DFT results

Task: estimate the MS2 result for a neutral Si vacancy (next to 2 Ge and 2 Si) in SiGe [Pmc21] (24-atom cell, Ge-rich) (remark: doubtful: it includes the strain energy of another functional's geometry).
Answer: formation enthalpy 3.24 eV

Task: estimate the PBE+D3(BJ) result for a 2D form of rhombohedral BiSbSeTe$_2$ [R3m, #160] (layer count 2) (remark: doubtful).
Answer: valence band maximum below the vacuum level 4.96 eV

Q: What does AM05 give for a neutral N interstitial in GaAlInN3 [P3m1] (24-atom cell, from the pure elements) (remark: doubtful: it includes the strain energy of another functional's geometry)?
A: The formation enthalpy is 3.12 eV.

Q: What does MACE-MPA-0 (machine-learned potential) give for the (10-10) face of alpha-nickel monosulfide [P6$_3$/mmc, #194] (t$_{film}$ = 9.0 Å)?
A: The E$_{surf}$ is 0.54 J/m2.

Q: What does PBE+D3(BJ) give for a sheet of PtO2 [P63mc] (3 layers) (remark: doubtful)?
A: The valence band maximum below the vacuum level is 6.91 eV.

Q: What does DFT (r2SCAN) give for Co-site Ni (next to 9 Co and 3 Ru) in trigonal RuRh$_2$Co$_3$ [P3m1, #156] (16.7% Ni-doped)?
A: The electronic DOS in a window of about ±0.4 eV centered on the Fermi energy is 1.084 states/eV per atom, the DOS spin polarization near E$_F$ is -23.75 %, the total spin magnetic moment of the cell is 10.88 μ_B and the largest on-site spin moment is 2.016 μ_B.

Q: What does DFT-PBE give for Nb-site Hf in rhombohedral ordered LiTa$_{0.5}$Nb$_{0.5}$O$_3$ [R3, #146] (substituted fraction x = 1/4)?
A: The largest on-site spin moment is 0.097 μ_B.

Q: What does DFT-PBEsol give for trigonal SrZn$_2$PSb [P3m1, #156]?
A: The atomic volume is 23.1 Å3/atom.

Q: What does DFT-PBE give for the (100) face of tetragonal TaVN [P4/nmm, #129] (t$_{film}$ = 6.1 Å)?
A: The average nearest-neighbour interatomic distance is 2.059 Å, the distance between the top and bottom atomic planes of the slab is 4.625 Å and the minimum interatomic distance is 1.962 Å.

Task: estimate the DFT-PBEsol result for a neutral In self-interstitial in trigonal In$_3$NAs$_2$ [P3m1, #156] (pure-element reservoirs, 24-atom supercell).
Answer: formation enthalpy 1.18 eV

Q: What does PBE+D3(BJ) give for a sheet of 3R-WS2 [R3m] (5 layers)?
A: The energy of cleavage is 0.58 J/m2.

Q: What does DFT-PBEsol give for HfZrC2 [P-6m2]?
A: The electronic DOS in a window of about ±0.2 eV centered on the Fermi energy is 0.138 states/eV per atom.